[one-shot HSE06 on r2SCAN+rVV10 orbitals and geometries] freestanding (110)-oriented monoclinic Hf0.5Zr0.5O2 (P21/c) thin film with a thickness of 8 cation layers, Hf and Zr planes interleaved one by one, top and bottom faces each gaining 1 O as peroxide per 38 Å² cell (remark: not checked against measurements): surface energy (mean of both faces, relative to the crystal and free O2 at 0 K) = 1.60 J/m2, energy relative to the bulk monoclinic (P21/c) phase and free O2 at 0 K = 477.8 meV per cation, energy of the crystal that it was cut from relative to the bulk monoclinic (P21/c) phase = 0.1 meV per cation, energy change from the bare film (per O added as a peroxide, taking up O2, negative if favorable) = 0.381 eV, change in ionisation energy from the bare film (from the bulk band edge, mean of both faces) = 0.47 eV
[one-shot HSE06 on r2SCAN+rVV10 orbitals and geometries] a free-standing (211) film of 5 cation layers cut from antipolar orthorhombic (Pbca) ZrO2, indexed on a 10.1 × 5.3 × 5.1 Å cell, with 4 × (O replaced by NH) on each face per 91 Å² cell (remark: not checked against measurements): surface energy (mean of both faces, relative to the crystal and free NH3 and H2O at 0 K) = 1.86 J/m2, energy relative to the bulk monoclinic (P21/c) phase and free NH3 and H2O at 0 K = 583.8 meV per cation, energy of the crystal that it was cut from relative to the bulk monoclinic (P21/c) phase = 54.5 meV per cation, energy change from the bare film (per O replaced by NH, taking up NH3 and giving off H2O, negative if favorable) = 1.017 eV